Simulation summary

Compound	Symmetry	Case	Functional	Remark	Result	experimental value
W4ReMo3Sn4	Amm2	-	r2SCAN+rVV10	-	N(E) within ~0.4 eV of E_F 0.392 states/eV per atom	-
rhombohedral Bi1 Cl6 Li2 Tl1	R-3, #148	-	r2SCAN	-	density 3.662 g/cm³; mean nearest-neighbor separation 2.632 Å; unit cell dimension a 6.611 Å; Li-site bond length averaged over the 3 nearest neighbours 2.548 Å	-
tetragonal Ba1 Bi1 Cs1	P4/nmm, #129	external pressure of 3 GPa	HSE06	-	calculated E_g (direct) 1.416 eV; Hill-averaged shear modulus G_H 5.37 GPa; isotropic Young's modulus in the Voigt–Reuss–Hill (VRH) scheme 14.91 GPa; elastic constant C11 30.89 GPa; elastic constant C12 14.88 GPa; elastic constant C13 19.33 GPa	-
palmierite-type Ba3V2O8	-	uniaxial strain ∥ [1-100]: -1%	HSE06	-	lowest photon energy hν with α ≥ 10 μm⁻¹ 5.526 eV; power reflection coefficient at 589 nm 11.02 %; refractive index at a wavelength of 589 nm 1.994; extinction coefficient κ (λ = 589 nm) 0.000; refractive index at a wavelength of 193 nm 2.103; extinction coefficient κ (λ = 193 nm) 0.506	-
monoclinic S5 Se5 Sn3 Ti2	Cm, #8	under biaxial strain of +3% in the (001) plane	r2SCAN+D3(BJ)	-	maximum distance from Ti to its first-shell neighbors 2.771 Å; (001) out-of-plane strain -2.468 %	-
TiCo2Si6	P-3m1	-3% biaxial strain in the (11-20) plane	r2SCAN	doubtful	E(ε) − E(0) 24.28 meV/atom	-
Zr2Ta3NbN2	P4mm	-1.6% biaxial strain in the (001) plane	PBEsol	-	calculated electronic band gap 0.00 eV	-
orthorhombic Se	Pnnm, #58	-	GW (G₀W₀@r2SCAN)	-	calculated electronic band gap 2.09 eV	Se (trigonal): band gap = 1.8 eV (300 K, direct)
TcCuF6	R-3	-0.75% biaxial strain in the (0001) plane	OFR2	doubtful: the average over energy may be far from the value at the Fermi level itself, and can even change the other way	N(E) within ~0.2 eV of E_F 1.472 states/eV per atom	-
tetragonal Al1 Au10 Ga1 Sr2	P-4m2, #115	uniaxial strain ∥ [001]: -1%	r2SCAN	doubtful	E(ε) − E(0) 0.917 meV/atom	-
monoclinic Ba1 Pb2 S4 Sr1	P2/m, #10	-	PET-MAD-S 1.6 (machine-learned potential)	-	E_f -1.58 eV/atom	-
tetragonal As4 Bi1 In8 P2 Sb1	I-42m, #121	-	mBEEF	doubtful: it includes the strain energy of another functional's geometry	E_f -0.25 eV/atom	-